Computed values

[DFT-r2SCAN] cubic gallium antimonide, substitutional H impurity at the Sb site, neutral charge state, relaxed off-site H, interstitial-vacancy-like configuration (remark: rough, as an atom is too loosely held to be harmonic): H–Ga stretching force constant for the nearest Ga among the neighbors of H and of its initial site = 11.8 eV/Å², spring constant for stretching between hydrogen and each of the 2nd through 3rd closest gallium atoms adjacent to it or to its initial position = -0.1 eV/Å², spring constant for stretching between hydrogen and each of the 2 closest antimony atoms adjacent to it or to its initial position = 0.5 eV/Å², radial force constant for the 4th shortest H–Ga contact (counting Ga atoms neighbouring H or its unrelaxed site) = -0.1 eV/Å²